intermediate in the gas-phase exchange of ligands between AlF$_3$ and BCl$_3$ to give AlClF$_2$ and BCl$_2$F, singlet state, old and new bonds both present / ωB97X-D3(BJ) / d(B–F) for the bond formed by the reaction: 1.51 Å / B-F Mayer bond order (bond formed by the reaction): 0.69
post-reactive complex for WF$_6$ + BH$_3$ → WHF$_5$ + BH$_2$F (ligand exchange, gas phase), singlet state / ωB97X-D3(BJ) / d(B–F) for the bond formed by the reaction: 1.34 Å / B-F Mayer bond order (bond formed by the reaction): 1.16